We ran HSE06 on a near-interface Si dangling bond (three Si–C back bonds) in model 3 of polar-face 4H-SiC/SiO₂ after H addition (Si-face (0001) 4H-SiC under study at interface 1 with SiO₂, defect depth 0.7 Å in the 4H-SiC) (remark: one site in one model; a lower structure may be missing; this method missed its lab check) and found that its binding energy (positive if bound) relative to a free H atom (charge 0 before and after) is 3.87 eV, its binding energy (positive if bound) relative to a free H atom (Fermi level at the VBM of 4H-SiC) is 2.33 eV, its binding energy (positive if bound) relative to a free H atom (Fermi level at mid-gap of 4H-SiC) is 3.87 eV and its binding energy (positive if bound) relative to a free H atom (Fermi level at the CBM of 4H-SiC) is 3.57 eV.
We ran HISS on V_O–H complex near the a-SiO₂/a-InGaZnO₄ interface (0.8 angstroms inside the InGaZnO₄ (amorphous) from interface 1) (remark: one site in one model; a lower structure may be missing; the passivant doesn't stay bonded at the defect; includes a wider rearrangement of the stack; not checked against measurements) and found that its binding energy (positive if bound) relative to a free H atom (Fermi level at the VBM of amorphous InGaZnO4) is 6.33 eV and its binding energy (positive if bound) relative to a free H atom (Fermi level at mid-gap of amorphous InGaZnO4) is 4.56 eV.
When a regular Si-Si bond with added H near the interface of SiO2 on Si(001) (0.2 angstroms inside the SiO₂ (amorphous) from interface 2) is calculated with HISS (remark: one site in one model; the passivant doesn't stay bonded at the defect; the defect moves or rebonds away from this site; not checked against measurements), the binding energy (positive if bound) relative to a free H atom (charge 0 before and after) is 1.21 eV, the binding energy (positive if bound) relative to a free H atom (Fermi level at the VBM of Si) is 2.14 eV and the binding energy (positive if bound) relative to a free H atom (Fermi level at mid-gap of Si) is 1.43 eV.
When Hf on Ga's site with added H near the interface of amorphous Al2O3 on amorphous InGaZnO4 (3.8 Å into the amorphous InGaZnO4 from interface 1) is calculated with r2SCAN (remark: one site in one model; includes a wider rearrangement of the stack; not checked against measurements), the binding energy (positive if bound) relative to a free H atom (Fermi level at the VBM of amorphous InGaZnO4) is 4.75 eV, the binding energy (positive if bound) relative to a free H atom (Fermi level at mid-gap of amorphous InGaZnO4) is 3.99 eV and the binding energy (positive if bound) relative to a free H atom (Fermi level at the CBM of amorphous InGaZnO4) is 3.24 eV.
We ran HSE06 on N_O + H near the interface of amorphous HfO₂ on amorphous InGaZn₄O₇ (6.7 angstroms inside the InGaZn₄O₇ (amorphous) from interface 1) (remark: one site in one model; includes a wider rearrangement of the stack; the passivant doesn't stay bonded at the defect; its depth differs with its charge; not checked against measurements) and found that its binding energy (positive if bound) relative to a free H atom (charge +3 before and after) is 4.10 eV, its binding energy (positive if bound) relative to a free H atom (charge +2 before and after) is 3.84 eV, its binding energy (positive if bound) relative to a free H atom (Fermi level at the VBM of amorphous InGaZn4O7) is 5.30 eV and its binding energy (positive if bound) relative to a free H atom (Fermi level at mid-gap of amorphous InGaZn4O7) is 4.10 eV.
We ran r2SCAN on N_O + H near the interface of amorphous HfO₂ on amorphous InGa₃Zn₂O₈ (6.4 angstroms inside the InGa₃Zn₂O₈ (amorphous) from interface 1) (remark: one site in one model; includes a wider rearrangement of the stack; its depth differs with its charge; not checked against measurements) and found that its binding energy (positive if bound) relative to a free H atom (Fermi level at the VBM of amorphous InGa3Zn2O8) is 4.48 eV.
We ran HISS on a regular Sn-Al bond with added H near the interface of amorphous Al2O3 on SnO(001) (0.7 Å from interface 1 on the SnO side) (remark: one site in one model; the passivant doesn't stay bonded at the defect; the defect moves or rebonds away from this site; not checked against measurements) and found that its binding energy (positive if bound) relative to a free H atom (Fermi level at the VBM of SnO) is 2.33 eV, its binding energy (positive if bound) relative to a free H atom (Fermi level at mid-gap of SnO) is 2.13 eV and its binding energy (positive if bound) relative to a free H atom (Fermi level at the CBM of SnO) is 1.93 eV.
When V_O–H complex near the a-Al₂O₃/a-In₃GaZn₂O₈ interface (1.3 angstroms inside the In₃GaZn₂O₈ (amorphous) from interface 1) is calculated with HSE06 (remark: one site in one model; a nearby site is lower; a lower state of another sort isn't counted; a lower structure may be missing; the passivant doesn't stay bonded at the defect; not checked against measurements), the binding energy (positive if bound) relative to a free H atom (charge +2 before and after) is 2.20 eV.
We ran HISS on the oxygen vacancy with added hydrogen near the interface between HfO₂ and (001) silicon (0.3 Å into the amorphous HfO2 from interface 1, the upper (001) face of Si against HfO2) (remark: one site in one model; the passivant doesn't stay bonded at the defect; its depth differs with its charge; not checked against measurements) and found that its binding energy (positive if bound) relative to a free H atom (charge +1 before and after) is 3.70 eV.
When an O vacancy with added H near the interface of Al2O3 on Si(001) (0.2 Å into the amorphous Al2O3 from interface 1, the upper (001) face of Si against Al2O3) is calculated with HISS (remark: one site in one model; not checked against measurements), the binding energy (positive if bound) relative to a free H atom (charge 0 before and after) is 1.39 eV, the binding energy (positive if bound) relative to a free H atom (Fermi level at the VBM of Si) is 2.69 eV and the binding energy (positive if bound) relative to a free H atom (Fermi level at mid-gap of Si) is 1.98 eV.
We ran r2SCAN on substitutional Zn at the In site with added H near the interface between amorphous Al₂O₃ and bixbyite In₂O₃(001) (depth into In₂O₃ (bixbyite) from interface 1: 3.9 Å) (remark: one site in one model; not checked against measurements) and found that its binding energy (positive if bound) relative to a free H atom (Fermi level at the VBM of bixbyite In2O3) is 4.81 eV, its binding energy (positive if bound) relative to a free H atom (Fermi level at mid-gap of bixbyite In2O3) is 4.23 eV and its binding energy (positive if bound) relative to a free H atom (Fermi level at the CBM of bixbyite In2O3) is 3.40 eV.
We ran HISS on an As dangling bond (backed by one As, one Ga and one In) with added H near the interface of Al2O3 on As-terminated In0.5Ga0.5As(001) (0.9 Å into the In0.5Ga0.5As from interface 1, the upper As-terminated (001) face of In0.5Ga0.5As against Al2O3) (remark: one site in one model; a lower structure may be missing; the defect moves or rebonds away from this site; not checked against measurements) and found that its binding energy (positive if bound) relative to a free H atom (charge -1 before and after) is 1.91 eV.
We ran r2SCAN on an O vacancy with added H near the interface of amorphous Al2O3 on amorphous InGa3Zn2O8 (2.0 Å into the amorphous Al2O3 from interface 1) (remark: one site in one model; includes a wider rearrangement of the stack; not checked against measurements) and found that its binding energy (positive if bound) relative to a free H atom (charge +1 before and after) is 3.75 eV.
We ran HISS on Mg_In + H near the interface of amorphous HfO₂ on amorphous In₂O₃ (3.0 angstroms inside the In₂O₃ (amorphous) from interface 1) (remark: one site in one model; includes a wider rearrangement of the stack; its depth differs with its charge; not checked against measurements) and found that its binding energy (positive if bound) relative to a free H atom (Fermi level at the VBM of amorphous In2O3) is 6.91 eV and its binding energy (positive if bound) relative to a free H atom (Fermi level at mid-gap of amorphous In2O3) is 5.43 eV.
We ran HISS on Mg_Zn + H near the interface of amorphous Al₂O₃ on amorphous InGaZn₄O₇ (2.4 angstroms inside the InGaZn₄O₇ (amorphous) from interface 1) (remark: one site in one model; not checked against measurements) and found that its binding energy (positive if bound) relative to a free H atom (Fermi level at the VBM of amorphous InGaZn4O7) is 5.66 eV, its binding energy (positive if bound) relative to a free H atom (Fermi level at mid-gap of amorphous InGaZn4O7) is 3.96 eV and its binding energy (positive if bound) relative to a free H atom (Fermi level at the CBM of amorphous InGaZn4O7) is 2.27 eV.
We ran HISS on a Si dangling bond (backed by two O and one Si) with added H near the interface of SiO2 on Si0.75Ge0.25(110) strained to Si (1.4 angstroms inside the SiO₂ (amorphous) from interface 1) (remark: one site in one model; a lower structure may be missing; the same calculation in HSE06 missed its lab check) and found that its binding energy (positive if bound) relative to a free H atom (charge 0 before and after) is 3.88 eV, its binding energy (positive if bound) relative to a free H atom (Fermi level at the VBM of Si0.75Ge0.25) is 3.40 eV, its binding energy (positive if bound) relative to a free H atom (Fermi level at mid-gap of Si0.75Ge0.25) is 3.88 eV and its binding energy (positive if bound) relative to a free H atom (Fermi level at the CBM of Si0.75Ge0.25) is 3.88 eV.